CrSiTe3, neutral Cr-on-Si antisite in a sheet, 30-atom cell, from the pure elements | PET-OMat-S+D3(BJ) (machine-learned potential) | defect formation energy 1.27 eV
Ti3O5, (001) film, about 10 Å thick, with W for the outermost Ti | LDA | vacuum work function 4.76 eV
indium aluminum oxide InAlO3 in R32 | PBEsol+D3(BJ) | mean atomic volume 10.4 Å³ per atom
anti-Ruddlesden-Popper Sr4Sb2O in I4/mmm, (100) surface, 7.4 Å film | PBE+D4 | vacuum work function 3.01 eV
MgGa2GeN4 in Pmm2, In substituting for Ge, under +2% of biaxial strain in the (001) plane (on the ordered crystal's own axes), 1 in 4 | PBE (remark: doubtful: it includes the strain energy of another functional's geometry) | substitution energy E_sub 1.77 eV
tantalum tungsten molybdenum selenide TaW2MoSe8 in Pmm2, neutral Ta on the W site (Ta_W) (site 1 of 2), supercell of 24 atoms | PBE+D3(BJ) | mean density of states in a window of roughly ±0.4 eV centred on EF 0.306 states/eV per atom
gallium aluminum phosphide GaAl5P6 in Pmm2 | PET-OMat-S (machine-learned potential) | E_f -0.59 eV per atom
B1 TaC, (001) facet, slab thickness = 8.9 Å | PBE | mean density of states in a window of roughly ±0.2 eV centred on EF 0.299 states/eV per atom
strontium zinc antimonide Sr3Zn4Sb4 in C2/m, neutral Sr vacancy defect (Vac_Sr) (17-fold site), supercell of 33 atoms | PBEsol | mean density of states in a window of roughly ±0.4 eV centred on EF 0.337 states/eV per atom
SnSi4C3Ge2 in Cm, neutral Ge interstitial (Ge_i), supercell of 30 atoms | PBE | greatest distance moved by any host atom 2.040 Å
Ru4Pb4O13 in I-4m2, neutral O vacancy (site 1 of 3), 42-atom cell, from the pure elements | PBEsol | defect formation energy 3.79 eV
ordered Hf0.5Zr0.5SSe in P-3m1, neutral S vacancy defect (Vac_S), pure-element reservoirs, 24-atom supercell | SevenNet-l3i5 (machine-learned potential) (remark: doubtful: it includes the strain energy of another functional's geometry) | defect formation energy 2.91 eV
ordered W0.5Mo0.5O3 in Pm, 2D sheet, 1L | LDA (remark: doubtful) | ionization energy 8.44 eV
BeHg2Zn intermetallic in P21, (001) facet, slab thickness = 6.3 Å | PBEsol | vacuum work function 4.32 eV
ordered Mo0.5W0.5N in P-6m2, (11-20) facet, slab thickness = 7.1 Å | r²SCAN | mean nearest-neighbour (NN) spacing 2.112 Å | vertical distance between the film's topmost and bottommost nuclei 5.604 Å | min. internuclear distance 2.063 Å
GaAl3In2Sb2As4 in C2 | r²SCAN | mean separation ⟨d⟩ between aluminum and its 4 closest neighbors 2.547 Å | mean separation ⟨d⟩ between gallium and its 4 closest neighbors 2.506 Å